Calculated properties

La4CoIn12 in Im-3m was studied in r²SCAN, where its relative change in magnetic moment per unit volumetric strain, (dM/M)/(dV/V) equals 12.0 and its inverse volume compressibility equals 57.4 GPa.
Zr5Si3Bi in P6_3/mcm was studied in r²SCAN, where its average volume per atom equals 20 Å³ per atom.
BeGeSb2 in I-42d was studied in HSE, where its calculated min. direct gap equals 0.92 eV, its calculated band gap including spin-orbit coupling equals 0.31 eV and its calculated smallest same-k valence-to-conduction gap with SOC equals 0.71 eV.
BiW2O2Cl8 in P-1 was studied in r2SCAN+U+rVV10, where its main component Vzz of the EFG tensor at Bi equals -48.1 ×10²¹ V/m², its asymmetry parameter η of the Bi EFG tensor equals 0.31, its magnitude of e²qQ/h at the Bi site equals 491 MHz and its highest zero-field quadrupole resonance frequency of the Bi nuclei equals 81.2 MHz.
RaGa2I8 in C2/m was studied in r2SCAN+rVV10, where its E_hull equals 22 meV atom⁻¹, its cohesive energy (E_coh) equals 2.70 eV atom⁻¹, its D_calc equals 4.73 g/cm^3 and its ΔEf with SOC equals -0.921 eV atom⁻¹.
SrCrU2N5 in Immm was studied in r²SCAN, where its density of states effective mass for electrons equals 4.9 mₑ, its conduction band effective density of states Nc at 300 K equals 2.8e+20 per cm³, its energy separation to the next conduction band of the same spin equals 0.11 eV, its hole effective mass equals 6.7 mₑ, its valence-band density-of-states effective mass equals 11 mₑ and its effective density of states at the valence band edge at 300 K equals 8.9e+20 per cm³.
LaMgSn2 in P4/mmm was studied in r²SCAN, where its NN La–Sn separation equals 3.33 angstrom and its NN Mg–Sn separation equals 3.33 angstrom.
Y5Sc4Rh4 in I4/m was studied in r²SCAN, where its reflectance (λ = 450 nm) equals 50 %, its reflectance (λ = 550 nm) equals 45 %, its reflectance (λ = 633 nm) equals 50 % and its reflectance (λ = 650 nm) equals 51 %.